Formula	Case	Theory	Remark	Result
reaction TiCp2* + H* → Ti(Cp)* + CpH* on Si-terminated TiSi(210) (axes b < c < a)	-	optB88-vdW//rev-vdW-DF2	this method puts whole depositions too far uphill; the surface itself rearranges	energy of reaction with all species adsorbed separately 0.49 eV
amorphous-phase GeSe2	reaction Ge-Se + H2S → Ge-SH + H-Se of one molecule with one Ge-Se bond, one representative site, d(Ge–Se) = 2.39 Å, ∠Ge–Se–Ge = 80°, attacked Ge bound to 4 Se, leaving Se to 2 Ge	rev-vdW-DF2 on r2SCAN+rVV10 geometries	the same calculation in r2SCAN+rVV10 missed its lab check on reaction energies; a learned potential made the glass	overall reaction energy from the free gas molecule and guest-free glass to the product (negative if downhill) 0.32 eV
surface reaction SiF2I2_ads → SiF2I_ads + I_ads on CoSi2(110), Co/Si termination	-	rev-vdW-DF2	not checked against measurements	energy of reaction with all species adsorbed separately -1.53 eV
the reaction Al(CH3CH(CH2)CH3)F2* → Al(CH3CH(CH2)CH3)F* + F* on Al-terminated NiAl(100)	-	optB88-vdW//rev-vdW-DF2	this method puts whole depositions too far uphill	energy of reaction with all species adsorbed separately 0.11 eV
the reaction HI* → H* + I* on Mo/Si-terminated tetragonal MoSi2(110)	-	rev-vdW-DF2	not checked against measurements	energy of reaction with all species adsorbed separately -1.18 eV
dissociation of adsorbed SiH2Cl2 into adsorbed SiH2Cl and adsorbed Cl on the Si-terminated (10-12) surface of TaSi2 precovered with 9.2 Cl per nm²	in-plane cell area 1.53 nm²	RPBE//rev-vdW-DF2	not checked against measurements; the surface itself rearranges; the layer rearranges into a lower form than its reference; it may split as it lands; the layer rearranges into a higher form than its reference, and a lower one may exist; an adsorbed state may be short-lived; the layer has a lower arrangement that the search missed; may include a further rebuilding of the surface; the layer is metastable	energy of reaction with all species adsorbed separately 2.59 eV
reaction Ru(acac)3* → Ru(CH3C(O)CHC(CH2)O)(acac)2* + H* on Al/Ru-terminated RuAl(110)	acac: acetylacetonate	r2SCAN+rVV10//rev-vdW-DF2	this method puts whole depositions too far uphill; the slab's lower magnetic state isn't used	energy of reaction with all species adsorbed separately -0.66 eV
H/Ge(001)-(2×1), H-covered everywhere but the reaction site	reaction Si2H5* + H* → SiH2* + SiH4(g) (elimination from an adsorbed fragment; the group's SiH3 leaves with the other site's H, and its Si atom bonds to that site) at the two atoms of one dimer (Ge-Si2H5 and Ge-H), A = 2.56 nm² per surface cell	HSE06-D3(BJ)//r2SCAN+rVV10	not checked against measurements	net reaction energy to the desorbed, separated products 1.33 eV; surface reaction energy excluding product desorption 0.97 eV; energy cost of desorbing the gaseous product from the surface 0.36 eV
reaction Hf(N(CH3)2)(NH3)(Cp)* → Hf(HN(CH3)2)(NH2)(Cp)* on Hf/N-terminated HfN(100)	-	r2SCAN+rVV10//rev-vdW-DF2	this method puts whole depositions too far uphill	energy of reaction with all species adsorbed separately -0.12 eV
RhCl(PF3)2* fragmentation step giving RhCl(PF3)* + PF3* on an Rh(100) slab	-	optB88-vdW//rev-vdW-DF2	this method puts whole depositions too far uphill; a bond is so stretched that an adsorbate may be little more than its pieces	energy of reaction with all species adsorbed separately -0.24 eV
the reaction CHCHCCHCH* → CHCHCCHC* + H* on Al/Cu-terminated η2-CuAl(001) (axes b < c < a)	-	optB88-vdW//rev-vdW-DF2	not checked against measurements	energy of reaction with all species adsorbed separately 1.03 eV
chlorinated α-Al2O3(0001) with 5.1 terminal Cl/nm² and 5.1 bridging OH/nm²	reaction O-H* + Ta(NMe2)5 → O-Ta(NMe2)4* + HNMe2 (first ligand exchange), A = 1.37 nm² per surface cell	HSE06-D3(BJ)//r2SCAN+rVV10	not checked against measurements; other bonds change too	ΔE_rxn from the separated reactants to the separated products -0.44 eV; product-complex energy relative to the separated reactants (products adsorbed, not yet desorbed) -0.99 eV; energy cost of desorbing the gaseous product from the surface 0.54 eV